Computed values

| compound | symmetry | case | theory | remark | result |
|---|---|---|---|---|---|
| hydroxylated (101) surface of α-cristobalite SiO$_2$, 4.9 OH nm⁻², all single silanols | - | reaction In-O-H* + Hf(NMe2)4 → In-O-Hf(NMe2)3* + HNMe2 (next cycle's ligand exchange; following O-H* + InMe3 → O-InMe2* + CH4 and then O-InMe2* + H2O → O-InMe(OH)* + CH4 and then O-InMe(OH)* + H2O → O-In(OH)2* + CH4; the grafted In is bonded to one O and one OH of the surface), cell cross-section 1.63 nm² parallel to the surface | RPBE//r²SCAN+rVV10 | not checked against measurements | ΔE$_{ads}$ before reaction (negative if bound) -0.29 eV; reaction energy ΔE, separated reactants → separated products -0.84 eV; best-site reaction energy including product desorption, from separated reactants to separated products (best of the sites found) -0.78 eV; pre-desorption reaction energy, from separated reactants to adsorbed products -1.18 eV; desorption energy of the gas-phase product 0.35 eV |
| low-density amorphous structure of InGaZnO$_4$ at 5.24 grams per cubic centimetre | - | Zn atom (bonded to 3 O at 1.86 to 2.01 Å), defect-free, melt-quenched sample 1 | LAK on r²SCAN geometries | such values missed their lab check; a learned potential made the glass | ⁶⁷Zn C_Q 47.0 MHz |
| [1$\bar{1}$00] symmetric tilt grain boundary with (33$\bar{6}$7) boundary plane in hcp Ru | - | - | DFT-PBEsol | not checked against measurements | work of separation, W$_{sep}$ 5.47 J/m² |
| monoclinic HfO2 | P21/c | Sn on Hf's site next to a vacancy of O, on the O site with 3 Hf neighbours at a mean 2.08 Å, net spin 1 μB at charge +1 and 0 μB at charge 0 | DD-r²SCAN + one-dimensional multiphonon theory with HSE06 coupling | one charge is never the lowest (negative U); the host also self-traps holes; such values missed their lab check badly, and real capture can be far faster | hole-capture cross section of the 0 charge state at room temperature, direct multiphonon process 3.8e-23 cm² |